DFT results

| crystal | space group | case | theory | remark | result |
|---|---|---|---|---|---|
| the reaction SiHCl2* → SiCl2* + H* on Ru(0001) | - | - | rev-vdW-DF2 | not checked against measurements | ΔE_rxn (species adsorbed separately) -0.15 eV |
| gas-phase ion-pair formation e⁻ + AuMe(NH3) → AuMe⁻ + NH3⁺ + e⁻ | - | - | r2SCAN-D4//ωB97X-D3(BJ) | not checked against measurements | 0 K thermochemical threshold energy 10.53 eV |
| the aqueous reaction H2O2 + GeH3(GeH3) → H2O + GeH3(OGeH3) | - | undissociated molecules at 1 mol/L in pure water, no explicit solvent | PBE0-D3(BJ)/SMD//B3LYP-D4 | checked against only a few measurements | free energy of reaction ΔGr (T = 25 °C) -330.4 kJ/mol |
| removal of one neutral bromine atom from CrBr3⁺ in vacuum to leave CrBr2⁺ | - | - | ωB97M-V//ωB97X-D3(BJ) | not checked against measurements; unsure, as CCSD(T) disagrees; a ground state's spin is unsure; spin-contaminated | E_diss at 0 K 1.61 eV |
| the gas-phase ligand exchange AlCl3 + Al(CH3)3 → Al(CH3)Cl2 + Al(CH3)2Cl | - | - | r2SCAN-D4//ωB97X-D3(BJ) | not checked against measurements | enthalpy of reaction at 298 K -35.6 kJ/mol |
| pair of neutral Ca and Tc atoms in vacuum | - | state: lowest found, ratio: interaction energy / unscreened nuclear repulsion energy | scalar-relativistic r2SCAN | not checked against measurements | ratio of the interatomic potential to the unscreened nuclear Coulomb repulsion at 0.6 Å 0.0421; ratio of the interatomic potential to the unscreened nuclear Coulomb repulsion at 0.7 Å 0.0294; ratio of the interatomic potential to the unscreened nuclear Coulomb repulsion at 0.8 Å 0.0198 |
| CuAu-I ordered InGaAs2 | P-4m2 | Cr migration by the interstitial mechanism, an ordered alloy, path: the lowest for long-range travel within one plane, charge +1 | DFT-PBEsol | not checked against measurements | barrier height for migration 0.37 eV |
| ZnO | - | interstitial nickel | DFT-r2SCAN | - | Q_Bader(Ni), q = +2 1.14 e; Q_Bader(Ni), q = +1 0.63 e; Q_Bader(Ni), q = 0 0.28 e |
| the gas-phase protolysis AlF3 + CH3OH → Al(CH3O)F2 + HF | - | - | CCSD(T)//ωB97X-D3(BJ) | - | enthalpy of reaction at 298 K 42.6 kJ/mol |
| gas-phase dissociation Mo(CO)3(CNMe) → Mo(CO)2(CNMe) + CO | - | CNMe: methyl isocyanide | ωB97M-V//ωB97X-D3(BJ) | not checked against measurements | bond dissociation energy at 0 K 1.72 eV |
| amorphous indium-gallium oxide (1:1 In:Ga) | - | O atom (bonded to 2 In and 2 Ga; 2.73 Å from the defect) at an O vacancy (charge +2; the missing O was bonded to 1 In and 2 Ga; nearest metals Ga at 2.3 Å, Ga at 2.3 Å, Ga at 2.6 Å, Ga at 2.8 Å and In at 3.1 Å) | HSE06 on r2SCAN geometries | such values missed their lab check; a learned potential made the glass | electric quadrupole coupling constant C_Q of the O-17 nucleus 3.76 MHz |
| β-Ga2O3 | - | pair made of an oxygen self-interstitial and an oxygen self-interstitial, charge +1, spin 1/2, about C1 symmetry, nucleus: Ga with 4 O at 1.79 to 2.03 Å, 2.41 Å from the atom with the most spin | DD-PBE0 on HSE06 geometries | this charge is never the stable one; the isotropic part lacks core polarization | isotropic hf interaction constant a of ⁶⁹Ga -8.46 MHz; ⁶⁹Ga anisotropic hyperfine parameter b (A∥ = a + 2b) 1.18 MHz |
| the gas-phase dissociation TiF3Cl → TiF2Cl + F | - | - | CCSD(T)//ωB97X-D3(BJ) | not checked against measurements; some of this molecule's thresholds have a large triples correction | bond dissociation energy at 0 K 5.66 eV |
| near-interface N vacancy in SiO2/Si3N4 | - | d = 5.0 Å from interface 2 into a-Si3N4, local coordination 3 × Si | DFT-r2SCAN | one site in one model; shallow levels aren't counted | stable charge state at the a-Si3N4 VBM 1 e; stable charge state at the CBM of amorphous Si3N4 -1 e |
| (10-14)[1-210] symmetric tilt grain boundary in AlB2-type TiB2 | - | - | RPBE | not checked against measurements | interfacial energy of the grain boundary 2.771 J/m² |
| amorphous Ga-Zn oxide (Ga:Zn = 1:5) | - | Zn atom (neighbours O at 1.97, 1.98, 1.99 and 2.00 Å; nearest metal Zn at 2.74 Å; 4.61 Å from the defect) at an O vacancy (charge +1; the missing O was bonded to 1 Ga and 2 Zn; nearest metals Ga at 1.8 Å, Zn at 1.9 Å, Zn at 2.0 Å, Zn at 3.2 Å and Ga at 3.2 Å) | LAK on r2SCAN geometries | a learned potential made the glass; this form is never the stable one in HSE06 | local s spin magnetization inside the PAW sphere 0.002 electrons; p contribution to the atom's net spin in its projector augmented-wave (PAW) sphere 0.003 electrons; nd↑ − nd↓ in the atom's PAW sphere 0.002 electrons |
| MgF2(110) | - | reaction Mg(CH3)* + F* → Mg vacancy + MgF(CH3)(g) at a top Mg atom (originally bonded to 5 F), 1.58 nm² cell | r2SCAN+rVV10 | not checked against measurements; a state may be metastable | E_des of the etch product 4.69 eV |
| Si3≡Si• dangling bond near the SiO2/Si(001) interface, model 3 | - | 0.8 Å into the Si from interface 2, total charge 0, reaction: Si• + H2 → Si-H + H | LC-ωPBE | one path at one site in one model; the end is hardly a minimum; the same calculation in HSE06 missed its lab check | FS energy referenced to the separated reactants, neutral dangling bond and gas-phase H2 1.24 eV |
| gas-phase DEA reaction SF2Cl + e⁻ → SF2⁻ + Cl | - | - | CCSD(T)//ωB97X-D3(BJ) | not checked against measurements | 0 K thermochemical threshold energy -0.51 eV |
| OH-terminated a-SiO2, 4.1 OH/nm² | - | etch step (*O)SiF3 + H2O(g) → *OH + SiF3(OH)(g) (H2O breaking the last Si-O back bond; once the site has reacted with 1 HF), Si site with initial d(Si–F) = 1.56, 1.57, 1.57 Å and d(Si–O) = 1.59 Å, 1.45 nm² supercell | transition-state theory on r2SCAN+rVV10 | this method missed its lab check on barriers; a higher saddle may lie on the way; one patch of a glass that a learned potential made; one site of one small amorphous model; the surface is metastable, as it has a lower form | log10 of the rate in s⁻¹ at which a free site reacts over the barrier with the gas at 1 Torr, 250 °C -1.4; log10 of the rate in s⁻¹ at which a free site reacts over the barrier with the gas at 1 Torr, 600 °C -0.1; log10 of the rate constant (s⁻¹) from the adsorbed state at 25 °C -5.7; log10 of the rate constant (s⁻¹) from the adsorbed state at 250 °C 1.9; log10 of the rate constant (s⁻¹) from the adsorbed state at 600 °C 6.0 |
| amorphous indium-zinc oxide (2:1 In:Zn) | - | In atom (bonded to 5 O; to 6 O without the defect; 3.96 Å from the defect) at interstitial H (charge -1; as a hydroxyl; nearest metals Zn at 2.5 Å, Zn at 2.6 Å, In at 2.6 Å, In at 2.6 Å and In at 2.8 Å) | DFT-r2SCAN | such values missed their lab check, which had only other elements; a learned potential made the glass; it may ionize in a larger cell; metals trap two of the electrons, and in HSE06 such forms are almost never as stable as charge +1; includes a lasting rearrangement of the glass | C_Q(¹¹⁵In) 63 MHz; asymmetry ηQ of the quadrupole coupling tensor 0.52 |
| amorphous InGaZnO_x (In/Ga/Zn molar ratio 2/1/2) | - | O atom (bonded to 1 In, 1 Ga and 2 Zn; 1.99 Å from the defect) at an O vacancy (charge +2; the missing O was bonded to 2 In, 1 Ga and 1 Zn; nearest metals Zn at 2.0 Å, Ga at 2.4 Å, In at 2.4 Å, In at 2.4 Å and Zn at 3.2 Å) | DFT-r2SCAN | such values missed their lab check; a learned potential made the glass; includes a lasting rearrangement of the glass | electric quadrupole coupling constant C_Q of the O-17 nucleus -2.08 MHz; asymmetry ηQ of the quadrupole coupling tensor 0.50 |
| amorphous Al2O3 film surface with an areal OH density of 7.2/nm² | - | reaction O-H* + WCl5 → O-WCl4* + HCl at a full inhibitor layer of acetic acid (bound by AcOH + OH* → C2H3O2* + H2O; 5.4 per nm²), less one molecule per cell,, 1.11 nm² supercell, gas pressure 10 Pa | transition-state theory on optB88-vdW//r2SCAN+rVV10 | not checked against measurements; from a constrained structure, not a true saddle; one patch of a glass that a learned potential made; the reference layer relaxed to a lower form; the slab has a lower form; with estimated vibrations | log10 of the net rate per site in s⁻¹ at 250 °C, ignoring competing reactions -15.5; log10 of the net rate per site in s⁻¹ at 400 °C, ignoring competing reactions -11.6; log10 of the net rate per site in s⁻¹ at 550 °C, ignoring competing reactions -9.5 |
| Ta impurity at the Σ5 (310)[001] symmetric tilt grain boundary in face-centered cubic Rh | - | replacing the least crowded rhodium atom, one solute atom for every 0.91 nm² | DFT-r2SCAN | this method missed its lab check | segregation energy from substitutional solution in bulk rhodium (negative when the solute is bound) 0.07 eV |
| hydrogenated amorphous carbon (a-C:H) with 36% H (modelled as C96H54) | - | one CH4 molecule, at one cell's lowest site, centred 2.8 Å from the nearest atom of the undisturbed glass, closest contact H to H 2.33 Å | PBE0-D3(BJ) on r2SCAN+rVV10 geometries | not checked against measurements; the glass is a bond-switching model | ΔE_sol (free gas → dissolved state, negative if exothermic) -0.41 eV |
| wurtzite Al0.67Sc0.33N with Ga on 16.7% of the cation sites | - | (0001) film at -3% biaxial strain, one quasi-random Al24Sc16Ga8N48 cell | DFT-r2SCAN | the same calculation in r2SCAN+rVV10 missed its lab check | in-plane optical dielectric constant (perpendicular to c) 5.11; ε∞ (E ∥ c) 5.31 |
| wurtzite ZnO doped with 8.33% Mg on the cation sites | - | zero external stress, random alloy modelled by one Zn44Mg4O48 SQS, no domain walls | DFT-PBEsol | the same calculation in r2SCAN+rVV10 missed its lab check | piezoelectric coefficient d33 12.3 pm/V; piezoelectric coefficient d31 -6.1 pm/V; piezoelectric coefficient d15 -13.2 pm/V; effective thin-film piezoelectric constant d33,f, clamped in plane, along c 6.04 pm/V |
| amorphous InGaZnO_x (In/Ga/Zn molar ratio 1/3/2) | - | Ga atom (neighbours O at 1.81, 1.82 and 1.87 Å; H at 1.65 Å; nearest metal Ga at 2.81 Å; 1.65 Å from the defect) at an O vacancy holding one H (charge +1; as H on metal; the missing O was bonded to 3 Ga; nearest metals Ga at 1.7 Å, Ga at 2.0 Å, Ga at 2.2 Å, Ga at 3.5 Å and Ga at 3.5 Å) | DFT-r2SCAN | such values missed their lab check; a learned potential made the glass | ⁷¹Ga quadrupolar coupling constant C_Q 20.2 MHz; asymmetry ηQ of the quadrupole coupling tensor 0.42 |
| EI fragmentation HfF4(PH3) + e⁻ → [PH3]⁺ + HfF4 + 2e⁻ (gas phase) | - | - | ωB97M-V//ωB97X-D3(BJ) | not checked against measurements | 0 K thermochemical threshold energy 10.23 eV |
| formation of Mo(N(CH3)2)* and (CH3)3CN* from the adsorbed Mo((CH3)3CN)(N(CH3)2) complex on Mo(111) | - | - | harmonic transition-state theory on optB88-vdW//rev-vdW-DF2 | the same calculation in rev-vdW-DF2 missed its lab check on barriers | log10 k_fwd (s⁻¹) at 200 °C -0.1; log10 k_fwd (s⁻¹) at 300 °C 2.1; log10 k_fwd (s⁻¹) at 400 °C 3.7; log10 of the reverse rate constant in s⁻¹ at 300 °C, per site at unit coverages 5.9 |
| Al0.75Sc0.25N with 16.7% cation-site Ga doping in the layered-hexagonal (h-BN-type) phase, layers held planar | - | wz (0001) in-plane lattice, ε∥ = +2%, 1 SQS, Al28Sc12Ga8N48 | HSE06 on r2SCAN+rVV10 geometries | not checked against measurements | energy above the wurtzite film 208.5 meV per formula unit |
| cubic BAs | F-43m | interstitial Zn, charge +2, no free-carrier scattering, 1e20 defects/cm³ | r2SCAN + T-matrix and Boltzmann transport | this method missed its lab check on dopants that give free carriers | mean phonon-defect scattering rate τ⁻¹ at 1.5 THz from the force-constant perturbation VK alone 0.13 ns⁻¹; mean phonon-defect scattering rate τ⁻¹ at 2 THz from the force-constant perturbation VK alone 0.46 ns⁻¹; mean phonon-defect scattering rate τ⁻¹ at 3 THz from the force-constant perturbation VK alone 3.4 ns⁻¹; mean phonon-defect scattering rate τ⁻¹ at 4 THz from the force-constant perturbation VK alone 21 ns⁻¹; mean phonon-defect scattering rate τ⁻¹ at 6 THz from the force-constant perturbation VK alone 74 ns⁻¹; mean phonon-defect scattering rate τ⁻¹ at 8 THz from the force-constant perturbation VK alone 78 ns⁻¹ |